First-principles data

[SevenNet-0 (machine-learned potential)] tetragonal Zn₂CdMg₂Se₅ [No. 119]: Hill shear modulus = 16.77 GPa, Young's modulus E in the Hill approximation = 45.13 GPa, elastic constant C11 = 77.27 GPa, elastic constant C12 = 25.65 GPa, elastic constant C13 = 42.04 GPa, elastic constant C33 = 65.86 GPa
[DFT-PBEsol] hexagonal In₂CN₂O₂ [No. 194]: Hill shear modulus = 19.51 GPa, Young's modulus E in the Hill approximation = 55.95 GPa, elastic constant C11 = 166.9 GPa, elastic constant C12 = 134.0 GPa, elastic constant C13 = 111.7 GPa
[PET-OMat-S (machine-learned potential)] NpCo2 [R-3m] (remark: doubtful): Hill shear modulus = 40.67 GPa, Young's modulus E in the Hill approximation = 110.5 GPa, elastic constant C11 = 188.2 GPa, elastic constant C12 = 104.5 GPa, elastic constant C13 = 99.47 GPa, elastic constant C33 = 191.8 GPa
[DFT-PBEsol] rhombohedral CdGeCl₆ [No. 148], constrained to the CdSnCl₆ lattice: Hill shear modulus = 12.36 GPa, Young's modulus E in the Hill approximation = 29.88 GPa, elastic constant C11 = 28.44 GPa, elastic constant C12 = 4.22 GPa, elastic constant C13 = 12.56 GPa
[PET-OMat-S (machine-learned potential)] CsZn2I5 [C2]: Hill shear modulus = 2.95 GPa, Young's modulus E in the Hill approximation = 7.47 GPa, Poisson's ratio (Voigt–Reuss–Hill average) = 0.266, isotropic aggregate V_P = 1.514 km/s, transverse acoustic velocity v_T in polycrystalline form = 0.856 km/s, Debye temperature Θ_D from the average sound velocity = 78.92 K
[MACE-MPA-0 (machine-learned potential)] rhombohedral Ag₃NO₃Se [No. 161]: Hill shear modulus = 8.85 GPa, Young's modulus E in the Hill approximation = 24.62 GPa, elastic constant C11 = 58.16 GPa, elastic constant C12 = 34.12 GPa, elastic constant C13 = 30.04 GPa, elastic constant C33 = 42.09 GPa
[SevenNet-l3i5 (machine-learned potential)] LaIn2 [Cmmm], on the lattice of CeIn2: Hill shear modulus = 15.71 GPa, Young's modulus E in the Hill approximation = 43.59 GPa, elastic constant C11 = 98.10 GPa, elastic constant C12 = 74.99 GPa, elastic constant C13 = 51.32 GPa, elastic constant C33 = 63.67 GPa
[SevenNet-l3i5 (machine-learned potential)] rhombohedral GaCoRuMn [No. 160]: Hill shear modulus = 63.91 GPa, Young's modulus E in the Hill approximation = 176.3 GPa, Γ-point frequency of the computational cell's topmost phonon branch = 250.4 1/cm, Poisson's ratio (Voigt–Reuss–Hill average) = 0.379, isotropic aggregate V_P = 5.932 km/s, transverse acoustic velocity v_T in polycrystalline form = 2.619 km/s
[DFT-PBEsol] rhombohedral SrPbPBr [No. 160]: Hill shear modulus = 15.36 GPa, Young's modulus E in the Hill approximation = 38.81 GPa, elastic constant C11 = 62.66 GPa, elastic constant C12 = 17.79 GPa, elastic constant C13 = 16.73 GPa
[PET-MAD-S 1.6 (machine-learned potential)] BaTaP2 [R-3m]: Hill shear modulus = 58.13 GPa, Young's modulus E in the Hill approximation = 143.8 GPa, elastic constant C11 = 161.3 GPa, elastic constant C12 = 45.06 GPa, elastic constant C13 = 59.73 GPa, elastic constant C33 = 171.0 GPa
[PET-MAD-S 1.6 (machine-learned potential)] W2AlC [P63/mmc]: Hill shear modulus = 93.53 GPa, Young's modulus E in the Hill approximation = 240.1 GPa, elastic constant C11 = 270.5 GPa, elastic constant C12 = 68.37 GPa, elastic constant C13 = 189.8 GPa, elastic constant C33 = 382.3 GPa
[PBEsol+D3] AsI2 [P-1]: Hill shear modulus = 11.83 GPa, Young's modulus E in the Hill approximation = 30.61 GPa, Poisson's ratio (Voigt–Reuss–Hill average) = 0.293
[PET-OMat-S (machine-learned potential)] monoclinic Sn₃In₃Au₄ [No. 13]: Hill shear modulus = 6.50 GPa, Young's modulus E in the Hill approximation = 18.75 GPa, Poisson's ratio (Voigt–Reuss–Hill average) = 0.442, isotropic aggregate V_P = 2.505 km/s, transverse acoustic velocity v_T in polycrystalline form = 0.809 km/s, Debye temperature Θ_D from the average sound velocity = 93.90 K
[MACE-MPA-0 (machine-learned potential)] cubic AlMnRuZr [No. 216]: Hill shear modulus = 81.40 GPa, Young's modulus E in the Hill approximation = 205.7 GPa, elastic constant C11 = 237.2 GPa, elastic constant C12 = 98.93 GPa, elastic constant C44 = 90.79 GPa, Poisson's ratio (Voigt–Reuss–Hill average) = 0.264
[SevenNet-0 (machine-learned potential)] Ba6AlBiSb [P-6] (remark: doubtful: it relaxed to a cell whose proportions differ from the given one's by over 8%): Hill shear modulus = 7.75 GPa, Young's modulus E in the Hill approximation = 20.76 GPa, elastic constant C11 = 32.34 GPa, elastic constant C12 = 18.93 GPa, elastic constant C13 = 16.23 GPa, elastic constant C33 = 27.71 GPa
[DFT-PBEsol] trigonal Cd₃HgSe₂Te₂ [No. 156]: Hill shear modulus = 13.81 GPa, Young's modulus E in the Hill approximation = 37.66 GPa, elastic constant C11 = 65.31 GPa, elastic constant C12 = 39.40 GPa, elastic constant C13 = 32.48 GPa, elastic constant C33 = 74.72 GPa